First-principles data

- amorphous In-Zn oxide (In:Zn = 1:3), Zn atom (bonded to 4 O at 1.93 to 1.98 Å), defect-free, quenched sample 4: HSE06 on r²SCAN geometries (remark: such values missed their lab check; a learned potential made the glass) electric quadrupole interaction constant C_Q(⁶⁷Zn) 17.5 MHz
- baddeleyite-type HfO₂, N_O–V_O, lowest-energy configuration for each charge state: HSE06 hybrid DFT (remark: the supercell may bias an open shell's anisotropy; not checked against measurements) formation energy relative to the unstrained crystal at -1.5% hydrostatic volume strain, defect charge 0 3 meV, formation energy relative to the unstrained crystal at +1.5% hydrostatic volume strain, defect charge 0 5 meV, change in defect formation energy at -2% biaxial strain in the (001) plane for charge state 0 -28 meV, change in defect formation energy at +2% biaxial strain in the (001) plane for charge state 0 -9 meV, formation energy change ΔE_form of the defect in charge state 0 (uniaxial stress ∥ [100], -1% strain) 6 meV, formation energy change ΔE_form of the defect in charge state 0 (uniaxial stress ∥ [100], +1% strain) -7 meV
- amorphous SiO2 with 4.1 OH per nm², PCl3 adsorbed, 1.45 nm² cell: optB88-vdW//r²SCAN+rVV10 (remark: not checked against measurements; one patch of a glass that a learned potential made; the slab has a lower form) E_ads of the molecule (negative = bound) -0.82 eV
- Ta at the Σ3 (111)[1-10] symmetric tilt grain boundary in bcc Mo, 1.45 solute atoms per nm²: DFT (PBEsol) (remark: the same calculation in r2SCAN missed its lab check; the solute's site lies off the boundary plane) energy change on moving the solute from its most stable bulk Mo site to the most stable segregation site (negative if bound) 0.03 eV
- wurtzite ZnO, H_O defect, +1 charge state, 1 × 10²⁰ defects per cm³, at 300 K within the relaxation time approximation, excluding scattering by free carriers: r²SCAN + T-matrix and Boltzmann transport (remark: this method missed its lab check on dopants that give free carriers; the defect's scattering is probably a little low; rough, as an atom is too loosely held to be harmonic) phonon frequency at 50% cumulative lattice thermal conductivity 2.5 THz, MFP at the 50% point of the phonon thermal conductivity accumulation function 32 nm
- gas-phase dissociation mmp → CH3OCH2C(O)CH3 + CH3, parent molecule: 1-methoxy-2-methyl-2-propoxyl radical: CCSD(T)//ωB97X-D3(BJ) (remark: not checked against measurements) dissociation energy at 0 K 0.18 eV
- MgIr₃Si₇ (No. 167), r²SCAN geometry: LAK a-axis ρ₀λ figure of merit in the constant-mean-free-path approximation 26.5 ×10⁻¹⁶ Ω m², resistivity–mean free path product for transport along c, constant-λ approximation 27.4 ×10⁻¹⁶ Ω m², ρ×λ figure of merit (constant mean free path, from the isotropic average of the conductivity tensor) 26.8 ×10⁻¹⁶ Ω m²
- ordered Hf₀.₅Zr₀.₅O₂ (No. 7), Fe_Hf defect, polar orthorhombic phase, Hf and Zr in alternate (001) planes, charge +2, spin 2, about C1 symmetry, nucleus: Hf with 7 O at 2.10 to 2.23 Å, 3.7 Å from the atom with the most spin: PBEsol on HSE06 geometries (remark: a lower, rearranged state exists; the ground state is unsure) atomic spin population (Voronoi partitioning) -0.004 electrons